DFT results

TlMn3O8 (C2/m)
functional: r²SCAN+U
net magnetization: 0.50 μB/atom

Cr2Pd9Sb (P4/mmm)
functional: DFT (r2SCAN)
net magnetization: 0.00 μB/atom

Ti8GaSb2 (C2/m)
functional: DFT (r2SCAN)
net magnetization: 0.00 μB/atom

TiNb14Ir (Cmmm)
functional: DFT (r2SCAN)
net magnetization: 0.08 μB/atom